DFT results

K2SBr5Cl in I4mm, #107
functional: r²SCAN
remark: doubtful: the cell and its end members may not have kept one structure
ΔH_mix relative to K2SCl6 (Fm-3m) and K2SBr6 (Fm-3m): 3.723 meV/atom